Computed values

Q: What does r2SCAN+rVV10 give for SnAlAgTe4 in #82?
A: The rms displacement at 298 K (Te, c) is 0.125 Å and the rms displacement at 298 K (Te, perpendicular to c) is 0.128 Å.